First-principles data

crystal & functional & remark & reaction energy E$_{rxn}$, non-interacting separate adsorbates [eV] \\
\hline
Al–Br bond cleavage in surface-bound Al(CH$_{3}$CH(CH$_{2}$)CH$_{3}$)2Br, giving adsorbed Al(CH$_{3}$CH(CH$_{2}$)CH$_{3}$)2 and adsorbed Br, on Al-terminated D023 ZrAl$_{3}$(110) & r2SCAN+rVV10//rev-vdW-DF2 & this method puts whole depositions too far uphill & -0.12 \\
surface reaction cyclo[C(CH$_{2}$CH$_{3}$)CH$_{2}$CH$_{2}$CH$_{2}$CH$_{2}$](ads) → cyclo[C(CH$_{2}$CH$_{3}$)CH$_{2}$CH$_{2}$CH$_{2}$CH](ads) + H(ads) on Rh(100) & RPBE//rev-vdW-DF2 & not checked against measurements & -0.32 \\